Computed values

Calculations on the gas-phase dissociative electron attachment e⁻ + SnMe2I → SnMe2⁻ + I with B2GP-PLYP-D3(BJ)//ωB97X-D3(BJ) (remark: not checked against measurements) yield a thermodynamic threshold energy at 0 K of 1.15 eV.

Calculations on the gas-phase reaction HF + Si(CH3)(OSiH3)3 → CH4 + SiF(OSiH3)3 (second reactant: a molecular model of a methyl; surface modeled: a low-k organosilicate) with PBE0-D3(BJ)//ωB97X-D3(BJ) (remark: not checked against measurements) yield an enthalpy of activation at 298 K (singlet pathway, from separated reactants) of 133.1 kJ/mol.

Calculations on V_Au–V_Al complex in purple gold (AuAl2) (space group Fm-3m, no. 225) with PBEsol (remark: the same calculation in r2SCAN missed its lab check on diffusion in compounds) yield an effective defect formation energy in the stoichiometric compound at 300 °C of 3.36 eV.

With transition-state theory on ωB97M-V//r²SCAN+rVV10, we obtain for tetrakis(ethylmethylamido)hafnium adsorbed on a full inhibitor layer of (dimethylamino)trimethylsilane (bound by SiMe3(NMe2) + H* → SiC3H9* + C2H7N; 2.5 per nm²), less one molecule per cell, on amorphous HfO2 with 6.7 OH/nm² (1.19 nm² cell, gas at 10 Pa) (remark: not checked against measurements; crowded by its periodic images; one patch of a glass that a learned potential made; with estimated vibrations) a log10 of the equilibrium fractional coverage by the intact molecule at 250 °C, ignoring reactions of -4.0.

With ωB97M-V/SMD//B3LYP-D4, we obtain for the aqueous cleavage of the Si-N bond of SiF3-NHSiH3 (a cluster model of silicon nitride) by water (helped by NH4⁺) (3 further explicit waters, etchant at 1 mol/L, associative path) (remark: this method missed its lab check; ωB97M-V's Si-N barriers are far below those from measured etch rates) a Gibbs free energy of activation ΔG‡ at 25 °C for the greatest climb from the reactants or any previously reached minimum of 31.5 kJ/mol, a log₁₀(k_TST/s⁻¹) per bond (25 °C, [etchant] = 1 M) of 7.3 and a log10 of the dilute-limit bimolecular TST rate constant per bond in M⁻¹ s⁻¹ at 25 °C of 7.3.

With harmonic transition-state theory on RPBE//rev-vdW-DF2, we obtain for the reaction Si2H6* → 2 SiH3* on Mo(110) precovered with 10.7 Si per nm² (1.12 nm² cell) (remark: the reactant is unbound in this method, so this means little) a log10 of the rate constant of the forward reaction in s⁻¹ at 200 °C of 2.7, a log10 of the rate constant of the forward reaction in s⁻¹ at 300 °C of 4.3 and a log10 of the rate constant of the forward reaction in s⁻¹ at 400 °C of 5.4.

Calculations on the reaction NH2* + OctSH → C8H17S* + NH3 (OctSH = 1-octanethiol) on amorphous Si3N4 with 4.3×10¹⁴ cm⁻² NH2 and 4.3×10¹⁴ cm⁻² NH (2.33 nm² cell) with r²SCAN+rVV10 (remark: not checked against measurements; its edge-sharing tetrahedra may be unusually reactive; one patch of a glass that a learned potential made; the slab has a lower form) yield a ΔEr for forming the adsorbed products from the non-interacting reactants of -0.95 eV, a reaction energy to the fully separated products, referenced to the separated reactants of -0.42 eV and an E_des of the gaseous product of 0.53 eV.

With r²SCAN+rVV10//rev-vdW-DF2, we obtain for the reaction 14/3 RhAl(s) + [RhCl(PF3)2]2(g) → 2/3 AlCl3(s) + 4 AlF3(s) + 28/9 Rh2P(s) + 4/9 RhP2(s) (remark: this method missed its lab check, putting depositions too far uphill) an electronic energy change of the reaction, ΔE of -21.54 eV, a Gibbs free energy of reaction at 200 °C and 1 bar partial pressure of each gas of -19.72 eV, a Gibbs free energy of reaction at 300 °C and 1 bar partial pressure of each gas of -19.34 eV and a Gibbs free energy of reaction at 400 °C and 1 bar partial pressure of each gas of -18.96 eV.